Relaxed structures from a DFT study of these cases:
- a regular C-C bond with added Cl near the interface of SiO2 on the polar faces of 4H-SiC (model 4)
- a regular C-C bond near the interface of SiO2 on the polar faces of 4H-SiC (model 4)

They can include metastable forms and reference structures, such as a clean host or a free molecule. Learned potentials proposed many of the starting structures, and made any amorphous part.

A periodic cell (C92ClH8O62Si118, charge +3), relaxed in r2SCAN:
281
Lattice="11.0972 0 0 -0.4268 11.089 0 -0.2095 -0.4619 25.8273" pbc="T T T"
C 10.22 9.205 0.547
C 8.885 4.113 0.638
C 1.649 0.385 0.698
C 9.741 1.119 0.705
C 6.715 1.915 0.682
C 0.762 3.322 0.7
C -0.044 6.27 0.747
C 2.193 8.554 0.741
C 7.182 9.954 0.657
C 4.188 10.66 0.73
C 3.768 2.57 0.816
C 5.924 4.702 0.787
C 2.95 5.526 0.765
C 8.048 7.028 0.778
C 5.069 7.728 0.815
Si 6.312 0.16 1.25
Si 8.925 10.461 1.248
Si 0.351 1.606 1.332
Si 8.45 2.372 1.288
Si 2.471 3.813 1.343
Si 10.591 4.562 1.331
Si 1.674 6.786 1.291
Si 9.77 7.521 1.299
Si 0.797 9.751 1.303
Si 3.345 0.84 1.365
Si 7.63 5.305 1.361
Si 4.639 6.007 1.357
Si 6.766 8.237 1.371
Si 5.439 3.05 1.507
Si 3.845 8.979 1.509
C 6.354 0.123 3.186
C 0.367 1.59 3.224
C 8.475 2.342 3.203
C 2.492 3.806 3.245
C 10.606 4.55 3.227
C 1.664 6.785 3.207
C 9.768 7.516 3.206
C 0.8 9.718 3.205
C 8.915 10.455 3.172
C 3.359 0.841 3.256
C 5.478 3.053 3.34
C 7.625 5.288 3.251
C 4.658 6.011 3.255
C 6.778 8.251 3.254
C 3.813 8.981 3.34
Si 9.757 1.095 3.835
Si -0.047 6.278 3.842
Si 10.19 9.226 3.843
Si 7.208 9.975 3.844
Si 1.65 0.354 3.863
Si 6.788 1.825 3.879
Si 3.765 2.565 3.908
Si 0.789 3.313 3.865
Si 8.91 4.05 3.865
Si 5.931 4.786 3.908
Si 2.938 5.53 3.86
Si 8.068 7.013 3.866
Si 5.092 7.732 3.911
Si 2.083 8.486 3.882
Si 4.236 10.719 3.893
C 9.751 1.099 5.732
C 2.929 5.537 5.747
C -0.057 6.279 5.735
C 10.183 9.238 5.732
C 7.197 9.98 5.74
C 1.647 0.361 5.751
C 6.778 1.833 5.766
C 3.775 2.573 5.781
C 0.787 3.314 5.751
C 8.905 4.053 5.75
C 5.924 4.796 5.779
C 8.055 7.017 5.751
C 5.071 7.751 5.782
C 2.072 8.496 5.762
C 4.223 10.721 5.773
Si 8.057 0.601 6.396
Si 5.072 1.345 6.416
Si 2.071 2.088 6.399
Si 10.183 2.816 6.391
Si 7.209 3.557 6.404
Si 4.212 4.3 6.395
Si 1.221 5.038 6.376
Si 9.336 5.777 6.381
Si 6.351 6.519 6.405
Si 3.359 7.255 6.398
Si 0.365 8.001 6.383
Si 8.477 8.744 6.379
Si 5.499 9.481 6.41
Si 2.51 10.22 6.394
Si 10.608 10.96 6.376
C -0.064 -0.119 8.265
C 8.05 0.603 8.286
C 5.07 1.344 8.312
C 2.075 2.1 8.289
C 10.179 2.817 8.292
C 7.205 3.562 8.296
C 4.215 4.299 8.276
C 1.218 5.039 8.262
C 9.326 5.78 8.271
C 6.334 6.529 8.282
C 3.352 7.253 8.287
C 0.359 8.006 8.274
C 8.467 8.751 8.269
C 5.488 9.486 8.311
C 2.505 10.223 8.286
Si 1.644 0.376 8.889
Si 9.743 1.091 8.929
Si 6.782 1.838 8.932
Si 3.79 2.584 8.917
Si 0.782 3.328 8.916
Si 8.91 4.06 8.93
Si 5.918 4.803 8.902
Si 2.925 5.517 8.898
Si -0.063 6.271 8.888
Si 8.038 7.023 8.887
Si 5.052 7.759 8.929
Si 2.073 8.493 8.901
Si 10.17 9.253 8.889
Si 7.197 9.981 8.939
Si 4.202 10.713 8.951
C 8.035 7.028 10.75
C 1.642 0.386 10.759
C 9.734 1.081 10.828
C 6.795 1.835 10.815
C 3.813 2.581 10.813
C 0.776 3.326 10.814
C 8.918 4.065 10.831
C 5.922 4.807 10.772
C 2.927 5.489 10.778
C -0.054 6.267 10.76
C 5.043 7.759 10.822
C 2.072 8.483 10.778
C 10.173 9.257 10.762
C 7.188 9.983 10.841
C 4.191 10.711 10.873
Si 9.756 7.518 11.326
Si 3.328 0.885 11.424
Si 0.336 1.592 11.406
Si 5.543 3.087 11.424
Si 2.497 3.756 11.422
Si 7.622 5.312 11.409
Si 4.62 6.017 11.411
Si 1.659 6.738 11.378
Si 6.762 8.256 11.439
Si 0.793 9.742 11.351
Si 6.338 0.134 11.496
Si 8.49 2.344 11.487
Si 10.613 4.585 11.488
Si 3.746 8.972 11.497
Si 8.894 10.44 11.515
C 9.764 7.518 13.139
C 1.703 6.665 13.223
C 0.819 9.757 13.191
C 0.299 1.581 13.263
C 5.715 3.143 13.29
C 7.631 5.344 13.282
C 4.596 6 13.282
C 6.763 8.249 13.327
C 6.317 0.159 13.402
C 3.267 1.008 13.371
C 8.525 2.36 13.407
C 2.517 3.585 13.368
C 10.623 4.627 13.484
C 3.717 8.976 13.462
C 8.889 10.399 13.53
H 4.736 2.881 13.659
Si 8.123 7.052 13.833
Si 1.516 0.337 13.892
C 3.156 2.366 13.929
Si 5.935 4.862 13.906
Si 2.931 5.441 13.946
Si 9.745 1.075 14.006
Si 6.848 1.877 14.04
Si 0.686 3.259 13.999
Si 8.861 4.136 14.029
Si -0.004 6.482 13.954
Si 5.075 7.705 13.951
Si 1.894 8.405 13.956
Si 10.325 9.088 13.958
Si 4.17 10.738 14.026
Si 7.106 9.94 14.083
C 0.366 8.012 15.169
O 8.449 7.009 15.44
O 1.363 0.392 15.523
O 5.716 4.943 15.524
O 9.956 1.14 15.644
Cl 3.574 2.448 15.598
O 0.685 2.996 15.622
O 8.606 4.38 15.642
O 2.816 5.43 15.559
O 5.358 7.519 15.558
O 4.212 10.609 15.646
O 6.964 1.956 15.665
O 6.747 9.881 15.704
Si 0.346 1.495 16.216
H 0.37 8.062 16.252
Si 8.474 5.775 16.507
Si 5.632 6.233 16.535
Si 5.438 10.215 16.653
Si 2.907 5.527 17.184
Si 6.735 1.881 17.271
O 7.068 6.061 17.315
O 9.815 5.754 17.384
O 4.328 6.284 17.492
O 6.192 0.402 17.568
O 5.568 2.942 17.623
O 1.456 6.15 17.553
O 0.515 1.441 17.784
O 4.892 9.182 17.788
O 3.197 4.154 17.989
O 8.031 2.013 18.242
Si -0.017 6.23 18.258
O -0.369 7.777 18.598
Si 4.49 3.468 18.715
O 10.486 10.391 19.192
Si 0.228 0.881 19.276
Si 4.58 9.614 19.339
O 3.921 -0.282 19.453
O 3.798 2.267 19.488
O 0.057 5.236 19.552
Si -0.02 8.959 19.649
O 5.388 4.351 19.744
Si 8.508 1.983 19.814
O 1.584 9.005 19.771
O 10.127 1.805 19.861
O 5.955 10.026 20.018
O 1.599 0.962 20.125
Si 3.216 0.962 20.193
O 2.259 6.466 20.244
O 4.037 8.361 20.215
O 7.923 3.392 20.409
Si 2.532 8.02 20.636
O 7.968 0.771 20.76
Si 1.096 5.442 20.759
Si 6.446 3.889 20.896
O 8.251 9.27 20.941
O -0.512 8.484 21.121
Si 7.074 10.354 21.091
O 1.832 4.145 21.404
O 5.816 2.582 21.607
O 8.571 6.743 21.729
O 3.651 1.064 21.764
Si 9.149 8.253 21.797
O 6.541 5.119 21.937
O 0.398 6.154 22.04
O 2.145 8.208 22.219
Si 4.574 2.147 22.517
O 6.556 10.075 22.612
Si 7.499 6.104 22.763
Si 2.463 4.367 22.898
O 3.798 3.496 22.972
Si 1.393 7.008 23.023
O 2.624 5.947 23.313
O 6.649 7.372 23.409
O 9.174 8.552 23.414
Si 6.257 8.94 23.72
O 5.2 1.522 23.894
O 8.258 5.188 23.916
O 7.656 2.55 24.045
O 4.651 9.012 23.961
O 2.975 -0.349 24.134
O 0.999 1.428 24.1
O 10.125 3.246 24.088
O 1.487 3.929 24.092
O -0.019 10.052 24.07
O 0.34 7.455 24.182
Si 10.38 8.666 24.491
Si 8.66 3.732 24.56
Si 1.474 -0.001 24.655
Si 0.481 2.845 24.668
Si 6.272 2.268 24.84
Si 3.474 9.625 24.855
O 7.037 9.487 25.054
O 5.749 3.837 25.215
O 2.448 8.331 25.204
H 9.538 0.666 25.432
H 3.626 2.118 25.549
H 2.775 5.076 25.501
H -0.253 5.792 25.479
H 7.803 6.561 25.514
H 4.802 7.273 25.548

A periodic cell (C92ClH8O62Si118, net moment 1 μB), relaxed in r2SCAN:
281
Lattice="11.0972 0 0 -0.4268 11.089 0 -0.2095 -0.4619 25.8273" pbc="T T T"
C 8.886 4.114 0.647
C 10.213 9.21 0.553
C 1.646 0.388 0.707
C 9.738 1.118 0.715
C 6.713 1.914 0.685
C 0.764 3.324 0.707
C 7.176 9.961 0.686
C 4.18 10.661 0.738
C 3.769 2.57 0.826
C 5.921 4.712 0.808
C 2.946 5.529 0.774
C -0.044 6.274 0.758
C 8.045 7.028 0.789
C 5.07 7.732 0.822
C 2.182 8.556 0.761
Si 6.314 0.149 1.255
Si 0.352 1.603 1.34
Si 8.451 2.366 1.297
Si 10.595 4.563 1.339
Si 1.679 6.783 1.301
Si 9.769 7.515 1.305
Si 0.804 9.742 1.308
Si 8.92 10.454 1.256
Si 3.349 0.837 1.372
Si 2.479 3.812 1.353
Si 7.627 5.3 1.37
Si 4.644 6.003 1.36
Si 6.769 8.234 1.379
Si 5.445 3.053 1.513
Si 3.841 8.967 1.51
C 6.347 0.126 3.193
C 0.363 1.595 3.23
C 8.469 2.345 3.209
C 10.603 4.553 3.233
C 1.662 6.786 3.217
C 9.764 7.52 3.213
C 0.795 9.722 3.212
C 8.911 10.457 3.179
C 3.354 0.844 3.263
C 5.475 3.057 3.347
C 2.49 3.809 3.253
C 7.623 5.29 3.259
C 4.654 6.015 3.262
C 6.774 8.253 3.262
C 3.808 8.984 3.344
Si 9.749 1.1 3.835
Si -0.053 6.287 3.843
Si 10.183 9.235 3.844
Si 7.2 9.982 3.842
Si 1.642 0.359 3.863
Si 6.777 1.83 3.882
Si 3.758 2.57 3.909
Si 0.783 3.32 3.867
Si 8.903 4.058 3.868
Si 5.923 4.796 3.907
Si 2.931 5.538 3.863
Si 8.061 7.021 3.867
Si 5.083 7.74 3.911
Si 2.075 8.495 3.88
Si 4.227 10.724 3.892
C 9.749 1.1 5.733
C -0.059 6.279 5.737
C 10.18 9.239 5.736
C 7.195 9.981 5.74
C 1.644 0.363 5.753
C 6.775 1.834 5.77
C 3.773 2.575 5.783
C 0.785 3.316 5.753
C 8.903 4.053 5.755
C 5.922 4.797 5.782
C 2.928 5.538 5.751
C 8.053 7.017 5.754
C 5.069 7.752 5.784
C 2.07 8.498 5.763
C 4.219 10.722 5.775
Si 8.052 0.605 6.393
Si 5.066 1.35 6.414
Si 2.066 2.092 6.398
Si 10.178 2.82 6.389
Si 7.203 3.561 6.402
Si 4.207 4.303 6.393
Si 1.217 5.043 6.374
Si 9.331 5.781 6.378
Si 6.345 6.524 6.401
Si 3.354 7.26 6.392
Si 0.36 8.005 6.379
Si 8.472 8.749 6.374
Si 5.494 9.486 6.403
Si 2.505 10.225 6.391
Si 10.604 10.964 6.374
C -0.065 -0.118 8.265
C 8.049 0.605 8.286
C 5.067 1.346 8.313
C 2.073 2.101 8.291
C 10.177 2.818 8.293
C 7.203 3.562 8.296
C 4.212 4.298 8.277
C 1.216 5.04 8.262
C 9.324 5.781 8.271
C 6.332 6.528 8.28
C 3.35 7.255 8.283
C 0.356 8.006 8.273
C 8.465 8.751 8.267
C 5.487 9.487 8.307
C 2.503 10.224 8.284
Si 1.646 0.375 8.889
Si 9.745 1.091 8.925
Si 6.781 1.836 8.927
Si 3.788 2.582 8.924
Si 0.784 3.328 8.916
Si 8.91 4.059 8.924
Si 5.917 4.801 8.898
Si 2.925 5.517 8.892
Si -0.063 6.268 8.882
Si 8.037 7.021 8.88
Si 5.052 7.759 8.919
Si 2.073 8.493 8.893
Si 10.17 9.251 8.881
Si 7.197 9.98 8.931
Si 4.203 10.711 8.945
C 8.031 7.028 10.746
C 1.645 0.385 10.757
C 9.735 1.083 10.826
C 6.792 1.836 10.812
C 3.808 2.58 10.823
C 0.777 3.329 10.813
C 8.913 4.066 10.827
C 5.918 4.807 10.769
C 2.925 5.495 10.77
C -0.059 6.268 10.755
C 5.042 7.76 10.815
C 2.069 8.485 10.771
C 10.169 9.257 10.756
C 7.189 9.985 10.835
C 4.194 10.708 10.862
Si 9.753 7.517 11.317
Si 0.79 9.742 11.346
Si 3.335 0.876 11.444
Si 0.343 1.593 11.406
Si 5.54 3.086 11.426
Si 2.498 3.766 11.441
Si 7.618 5.31 11.402
Si 4.618 6.018 11.402
Si 1.657 6.738 11.366
Si 6.761 8.257 11.428
Si 6.338 0.133 11.488
Si 8.489 2.343 11.48
Si 10.61 4.583 11.484
Si 3.745 8.972 11.482
Si 8.896 10.441 11.504
C 9.753 7.515 13.131
C 1.697 6.666 13.212
C 0.798 9.745 13.183
C 0.308 1.58 13.261
C 5.703 3.14 13.287
C 7.619 5.346 13.28
C 4.597 6.01 13.276
C 6.762 8.255 13.321
C 6.324 0.157 13.398
C 3.251 0.953 13.372
C 8.524 2.36 13.403
C 2.477 3.622 13.372
C 3.715 8.976 13.447
C 10.602 4.625 13.48
C 8.891 10.401 13.526
H 4.696 2.851 13.606
Si 8.115 7.052 13.815
Si 1.551 0.335 13.872
C 3.158 2.369 13.942
Si 5.92 4.856 13.889
Si 2.927 5.426 13.915
Si -0.012 6.475 13.933
Si 5.069 7.712 13.931
Si 1.884 8.406 13.932
Si 10.32 9.086 13.94
Si 9.756 1.081 13.992
Si 6.838 1.883 14.022
Si 0.714 3.276 13.973
Si 8.856 4.14 14.013
Si 4.156 10.755 13.993
Si 7.11 9.949 14.068
C 0.357 8.005 15.157
O 8.439 7.019 15.431
O 1.359 0.38 15.512
O 5.728 4.957 15.516
O 2.827 5.454 15.545
O 5.354 7.538 15.549
O 9.958 1.145 15.638
Cl 3.617 2.445 15.619
O 0.683 3.009 15.609
O 8.607 4.387 15.64
O 4.209 10.585 15.622
O 6.976 1.96 15.658
O 6.759 9.894 15.703
Si 0.361 1.503 16.178
H 0.363 8.057 16.238
Si 8.47 5.784 16.488
Si 5.636 6.248 16.512
Si 5.433 10.221 16.624
Si 2.919 5.534 17.156
Si 6.737 1.882 17.252
O 7.069 6.078 17.311
O 9.806 5.773 17.388
O 1.464 6.154 17.549
O 4.336 6.294 17.484
O 6.159 0.415 17.551
O 5.617 2.976 17.652
O 0.513 1.449 17.76
O 4.903 9.195 17.784
O 3.207 4.18 18.001
O 8.037 1.973 18.235
Si -0.012 6.24 18.239
O -0.356 7.789 18.594
Si 4.504 3.49 18.706
Si 0.237 0.896 19.246
O 10.495 10.403 19.187
Si 4.587 9.633 19.326
O 3.921 -0.27 19.448
O 3.816 2.279 19.474
O 0.064 5.258 19.547
Si -0.015 8.97 19.645
O 10.133 1.81 19.849
Si 8.51 1.973 19.801
O 5.381 4.372 19.761
O 1.587 9.019 19.778
O 5.954 10.053 20.021
O 1.607 0.984 20.103
Si 3.224 0.983 20.18
O 2.271 6.482 20.24
O 4.042 8.383 20.211
O 7.919 3.385 20.385
Si 2.54 8.035 20.639
O 7.989 0.768 20.768
Si 1.103 5.464 20.753
Si 6.451 3.894 20.893
O 8.241 9.26 20.937
O 10.581 8.501 21.115
Si 7.075 10.355 21.1
O 1.828 4.161 21.395
O 5.822 2.584 21.6
O 8.585 6.745 21.739
O 3.656 1.082 21.752
Si 9.152 8.26 21.807
O 6.563 5.121 21.932
O 0.407 6.179 22.03
O 2.153 8.218 22.219
Si 4.581 2.156 22.52
O 6.56 10.077 22.615
Si 7.508 6.108 22.777
O 3.8 3.511 22.947
Si 2.456 4.372 22.896
Si 1.395 7.024 23.035
O 2.62 5.952 23.306
O 6.646 7.379 23.392
O 9.18 8.569 23.413
Si 6.253 8.947 23.741
O 5.207 1.536 23.889
O 8.266 5.187 23.917
O 7.656 2.557 24.047
O 4.644 9.029 23.95
O 2.973 -0.346 24.139
O 0.997 1.428 24.105
O 10.126 3.249 24.093
O 1.48 3.92 24.077
O -0.015 10.056 24.072
O 0.327 7.463 24.174
Si 10.374 8.679 24.515
Si 8.661 3.73 24.585
Si 1.476 0.001 24.678
Si 0.479 2.843 24.688
Si 6.275 2.276 24.86
Si 3.469 9.623 24.873
O 7.041 9.472 25.059
O 5.741 3.836 25.216
O 2.453 8.327 25.198
H 9.534 0.666 25.443
H 2.773 5.075 25.511
H -0.258 5.794 25.49
H 7.795 6.568 25.527
H 3.625 2.121 25.56
H 4.801 7.275 25.557

A periodic cell (C92ClH8O62Si118, charge +1), relaxed in r2SCAN:
281
Lattice="11.0972 0 0 -0.4268 11.089 0 -0.2095 -0.4619 25.8273" pbc="T T T"
C 8.886 4.111 0.648
C 10.21 9.208 0.551
C 1.644 0.386 0.703
C 9.737 1.116 0.714
C 6.713 1.912 0.684
C 0.764 3.322 0.704
C 7.175 9.959 0.685
C 4.179 10.658 0.735
C 3.768 2.567 0.824
C 5.921 4.71 0.807
C 2.945 5.526 0.773
C -0.046 6.271 0.756
C 8.043 7.025 0.79
C 5.069 7.729 0.82
C 2.18 8.553 0.756
Si 6.313 0.147 1.249
Si 0.35 1.601 1.334
Si 8.45 2.364 1.294
Si 2.478 3.809 1.348
Si 10.595 4.561 1.336
Si 1.678 6.78 1.295
Si 9.768 7.513 1.301
Si 0.802 9.74 1.301
Si 8.919 10.453 1.252
Si 3.347 0.834 1.366
Si 7.627 5.297 1.368
Si 4.643 5.999 1.354
Si 6.769 8.232 1.376
Si 5.444 3.05 1.509
Si 3.84 8.964 1.504
C 6.346 0.123 3.191
C 0.361 1.593 3.228
C 8.468 2.343 3.21
C 10.601 4.55 3.233
C 1.66 6.782 3.213
C 9.763 7.517 3.212
C 0.793 9.719 3.208
C 8.91 10.456 3.179
C 3.352 0.84 3.259
C 5.474 3.053 3.345
C 2.488 3.806 3.251
C 7.623 5.287 3.261
C 4.654 6.01 3.259
C 6.774 8.251 3.261
C 3.807 8.98 3.34
Si 9.747 1.099 3.832
Si -0.055 6.284 3.837
Si 10.181 9.232 3.837
Si 7.2 9.982 3.836
Si 1.639 0.356 3.854
Si 6.777 1.827 3.877
Si 3.756 2.566 3.901
Si 0.781 3.317 3.86
Si 8.902 4.054 3.866
Si 5.922 4.791 3.902
Si 2.93 5.534 3.855
Si 8.06 7.018 3.862
Si 5.083 7.736 3.901
Si 2.073 8.491 3.869
Si 4.226 10.721 3.882
C 1.639 0.359 5.749
C 9.745 1.1 5.738
C 2.927 5.534 5.749
C -0.062 6.276 5.737
C 10.177 9.235 5.734
C 7.197 9.982 5.739
C 6.774 1.832 5.772
C 3.77 2.569 5.78
C 0.783 3.314 5.752
C 8.902 4.049 5.761
C 5.921 4.791 5.782
C 8.051 7.013 5.754
C 5.07 7.747 5.777
C 2.067 8.494 5.755
C 4.218 10.718 5.769
Si 8.049 0.606 6.395
Si 5.065 1.345 6.403
Si 2.061 2.087 6.386
Si 10.179 2.818 6.39
Si 7.201 3.557 6.401
Si 4.205 4.297 6.384
Si 1.216 5.04 6.366
Si 9.329 5.777 6.374
Si 6.344 6.517 6.393
Si 3.353 7.259 6.376
Si 0.357 8.002 6.37
Si 8.469 8.745 6.368
Si 5.497 9.48 6.386
Si 2.502 10.221 6.374
Si 10.597 10.96 6.367
C 11.019 -0.124 8.263
C 8.042 0.611 8.305
C 5.065 1.339 8.307
C 2.063 2.093 8.281
C 10.183 2.819 8.307
C 7.202 3.559 8.307
C 4.208 4.288 8.277
C 1.217 5.04 8.261
C 9.321 5.776 8.273
C 6.33 6.516 8.28
C 3.353 7.258 8.269
C 0.353 8.002 8.27
C 8.459 8.745 8.268
C 5.496 9.479 8.286
C 2.501 10.221 8.269
Si 1.633 0.364 8.867
Si 9.744 1.093 8.932
Si 6.766 1.842 8.939
Si 3.775 2.565 8.899
Si 0.793 3.33 8.915
Si 8.912 4.056 8.927
Si 5.911 4.79 8.894
Si 2.93 5.526 8.867
Si -0.066 6.265 8.874
Si 8.033 7.013 8.876
Si 5.057 7.757 8.896
Si 2.071 8.492 8.873
Si 10.162 9.244 8.875
Si 7.196 9.978 8.925
Si 4.211 10.693 8.91
C 1.624 0.365 10.732
C 2.939 5.517 10.745
C 9.735 1.095 10.85
C 3.771 2.539 10.805
C 0.802 3.34 10.84
C 8.917 4.062 10.842
C 5.902 4.792 10.787
C -0.063 6.262 10.755
C 8.023 7.015 10.751
C 5.056 7.761 10.794
C 2.067 8.485 10.756
C 10.155 9.246 10.756
C 7.191 9.99 10.838
C 4.211 10.675 10.81
C 6.757 1.853 10.863
Si 1.652 6.746 11.337
Si 9.745 7.506 11.316
Si 0.774 9.729 11.333
Si 3.327 0.784 11.386
Si 0.361 1.597 11.408
Si 5.447 3.084 11.42
Si 2.542 3.803 11.401
Si 7.612 5.293 11.399
Si 4.627 6.04 11.379
Si 6.767 8.261 11.42
Si 6.325 0.121 11.482
Si 8.47 2.348 11.495
Si 10.622 4.58 11.494
Si 3.751 8.95 11.455
Si 8.897 10.445 11.507
C 9.735 7.488 13.135
C 1.669 6.702 13.184
C 0.762 9.725 13.174
C 3.272 0.601 13.253
C 0.357 1.608 13.27
C 7.599 5.298 13.287
C 4.619 6.056 13.26
C 6.777 8.269 13.32
C 6.296 0.143 13.399
C 8.439 2.369 13.426
C 5.304 3.135 13.377
C 2.691 3.764 13.356
C 3.726 8.89 13.427
C 10.66 4.597 13.507
C 8.901 10.42 13.544
H 3.53 1.59 13.586
Si 8.099 7.039 13.822
Si 1.566 0.297 13.863
C 3.925 3.169 13.91
Si 5.888 4.902 13.908
Si 2.944 5.607 13.91
Si -0.017 6.469 13.943
Si 5.1 7.719 13.928
Si 1.866 8.418 13.926
Si 10.302 9.069 13.944
Si 9.758 1.113 14.007
Si 0.848 3.278 14.002
Si 8.871 4.12 14.041
Si 4.162 10.608 13.966
Si 6.721 1.873 14.065
Si 7.122 9.965 14.081
C 0.354 7.999 15.159
O 8.423 7.006 15.433
O 1.418 0.389 15.507
O 5.726 4.983 15.528
O 2.837 5.537 15.533
O 5.377 7.548 15.547
O 10.008 1.212 15.64
Cl 3.82 2.665 15.554
O 0.83 3.004 15.628
O 4.191 10.544 15.604
O 6.923 1.991 15.678
O 8.612 4.384 15.658
O 6.754 9.918 15.711
Si 0.425 1.508 16.188
H 0.36 8.051 16.24
Si 8.476 5.784 16.508
Si 5.648 6.277 16.538
Si 5.412 10.218 16.629
Si 2.921 5.581 17.164
Si 6.715 1.887 17.287
O 7.075 6.08 17.329
O 9.819 5.783 17.387
O 6.089 0.435 17.534
O 1.463 6.179 17.544
O 4.341 6.335 17.493
O 5.637 3.007 17.71
O 0.56 1.444 17.765
O 4.907 9.195 17.796
O 3.221 4.203 17.965
O 8.034 1.929 18.234
Si -0.008 6.258 18.254
O -0.357 7.805 18.596
Si 4.49 3.517 18.735
O 10.49 10.413 19.185
Si 0.241 0.902 19.254
Si 4.585 9.653 19.338
O 3.914 -0.25 19.434
O 3.774 2.3 19.462
O 0.076 5.266 19.547
Si -0.017 8.984 19.654
O 10.136 1.832 19.826
Si 8.511 1.971 19.805
O 5.347 4.402 19.796
O 1.586 9.032 19.785
O 5.951 10.1 20.017
O 1.598 0.984 20.125
Si 3.216 0.993 20.186
O 2.276 6.498 20.233
O 4.043 8.407 20.226
O 7.9 3.389 20.352
Si 2.54 8.049 20.649
O 8.017 0.77 20.787
Si 1.114 5.475 20.758
Si 6.444 3.899 20.899
O 8.225 9.248 20.928
O 10.574 8.512 21.118
Si 7.077 10.361 21.107
O 1.843 4.172 21.391
O 5.823 2.577 21.586
O 8.589 6.742 21.739
O 3.66 1.088 21.75
Si 9.145 8.261 21.807
O 6.573 5.114 21.945
O 0.413 6.19 22.029
O 2.152 8.225 22.226
Si 4.586 2.16 22.521
O 6.558 10.077 22.616
Si 7.516 6.109 22.784
O 3.811 3.518 22.943
Si 2.465 4.377 22.898
Si 1.397 7.029 23.044
O 2.622 5.956 23.31
O 6.649 7.379 23.392
O 9.173 8.573 23.411
Si 6.253 8.945 23.741
O 5.212 1.536 23.886
O 8.274 5.191 23.924
O 4.644 9.025 23.948
O 7.658 2.559 24.044
O 2.973 -0.347 24.136
O 0.999 1.427 24.102
O 10.129 3.25 24.091
O 1.486 3.917 24.072
O -0.017 10.054 24.069
O 0.321 7.462 24.176
Si 10.369 8.68 24.513
Si 8.665 3.73 24.585
Si 1.475 -0.001 24.672
Si 0.482 2.842 24.683
Si 6.279 2.276 24.858
Si 3.468 9.621 24.868
O 7.041 9.472 25.059
O 5.742 3.834 25.216
O 2.451 8.324 25.193
H 9.531 0.665 25.441
H 2.773 5.073 25.509
H -0.261 5.791 25.488
H 7.793 6.564 25.527
H 3.625 2.118 25.557
H 4.802 7.272 25.554
